Calculated properties

Q: What does DFT-PBE give for 3C-carborundum [F-43m, No. 216] (-1% biaxial strain in the (001) plane)?
A: The wavenumber of the lowest-lying optical phonon at the Brillouin zone centre (negative if imaginary) is 785.4 cm-1.

Q: What does DFT (LDA) give for CdHgS2 [P3m1] (+0.75% biaxial strain in the (0001) plane)?
A: The wavenumber of the lowest-lying optical phonon at the Brillouin zone centre (negative if imaginary) is 30.14 cm-1.

Q: What does MACE-MPA-0 (machine-learned potential) give for cobalt aluminum boride (CoAl2B6) [R-3m, No. 166] (remark: not the ground state)?
A: The wavenumber of the lowest-lying optical phonon at the Brillouin zone centre (negative if imaginary) is -76.65 cm-1.

Task: estimate the DFT-PBEsol result for MoSi2-type AlCr2 (+2% uniaxial strain along [110]).
Answer: wavenumber of the lowest-lying optical phonon at the Brillouin zone centre (negative if imaginary) 215.4 cm-1

Q: What does SevenNet-l3i5 (machine-learned potential) give for YNbO4 [Imm2]?
A: The wavenumber of the lowest-lying optical phonon at the Brillouin zone centre (negative if imaginary) is 60.62 cm-1.

Q: What does DFT-PBE give for a two-dimensional (2D) nanosheet of GaSe (gallium monoselenide)?
A: The wavenumber of the lowest-lying optical phonon at the Brillouin zone centre (negative if imaginary) is 52.22 cm-1.

Q: What does PET-MAD-S 1.6+D3(BJ) (machine-learned potential) give for Ag2PtF6 [P-3m1]?
A: The wavenumber of the lowest-lying optical phonon at the Brillouin zone centre (negative if imaginary) is -84.59 cm-1.

Task: estimate the DFT-PBE result for zirconium tin sulfide (ZrSn3S8) [R-3m, No. 166].
Answer: wavenumber of the lowest-lying optical phonon at the Brillouin zone centre (negative if imaginary) -25.83 cm-1